First-principles data

O4 S3 Y4 (space group Amm2, no. 38) / hybrid DFT (HSE06) / computed band gap E_g 3.09 eV
Bi2 O6 Ti1 Zn1 (space group Amm2, no. 38) / DFT (r2SCAN) / computed band gap E_g 3.19 eV
In2 K2 O6 Sn1 (space group C2/m, no. 12) / hybrid DFT (HSE06) / computed band gap E_g 3.85 eV
Ni1 Ru1 Si1 (space group Pnma, no. 62) / hybrid DFT (HSE06) / computed band gap E_g 0.00 eV
Rb2CdCr2O8·2H2O (space group P-1, no. 2) / hybrid DFT (HSE06) / computed band gap E_g 4.13 eV
PtOF2 (space group Pca21) / hybrid DFT (HSE06) / computed band gap E_g 2.42 eV
Ca6 N2 Si5 (space group Pmmn, no. 59) / hybrid DFT (HSE06) / computed band gap E_g 0.00 eV
Bi1 O6 Rh1 Te1 (space group P-31c, no. 163) / hybrid DFT (HSE06) / computed band gap E_g 2.59 eV
F3 Fe1 Tl1 (space group Cmmm, no. 65) / hybrid DFT (HSE06) / computed band gap E_g 3.05 eV
Br6 Pu1 Rb1 Y1 (space group P-31c, no. 163) / hybrid DFT (HSE06) / computed band gap E_g 1.65 eV
Au2 Bi1 In1 (space group Pm, no. 6) / hybrid DFT (HSE06) / computed band gap E_g 0.00 eV
Cl6 In3 K1 Tl2 (space group C2/m, no. 12) / r²SCAN+rVV10 / computed band gap E_g 2.32 eV
Al4 Se7 Sn1 (space group Pmn21, no. 31) / hybrid DFT (HSE06) / computed band gap E_g 3.07 eV
perovskite LaErO3 / hybrid DFT (HSE06) (remark: 4f levels left out) / computed band gap E_g 6.40 eV
Sr4Pt2Bi5 (space group P2/m) / r²SCAN+rVV10 / computed band gap E_g 0.00 eV
Ag2 Ca1 F8 In1 (space group P2/m, no. 10) / hybrid DFT (HSE06) / computed band gap E_g 0.34 eV
Gd2 Ge2 Mg1 (space group P4/mbm, no. 127) / hybrid DFT (HSE06) / computed band gap E_g 0.00 eV
O9 Sr4 Ta2 (space group P21/c, no. 14) / hybrid DFT (HSE06) / computed band gap E_g 5.30 eV; vs experiment: O9 Sr4 Ta2 (cubic): band gap = 4.81 eV (powder)
C12H12N4O4Zn (space group P-1, no. 2) / hybrid DFT (HSE06) / computed band gap E_g 4.30 eV
TmScO2Se (space group P21/m) / hybrid DFT (HSE06) (remark: 4f levels left out) / computed band gap E_g 3.32 eV
Li2AgNp3S8 (space group R3m) / hybrid DFT (HSE06) / computed band gap E_g 1.02 eV
Cs2 K1 S4 U1 (space group P2/m, no. 10) / hybrid DFT (HSE06) / computed band gap E_g 2.24 eV
Ca1 Ni1 O1 Te1 (space group P21/m, no. 11) / hybrid DFT (HSE06) / computed band gap E_g 1.34 eV
Al1 Ni1 Si1 (space group R-3m, no. 166) / DFT (r2SCAN) / computed band gap E_g 0.00 eV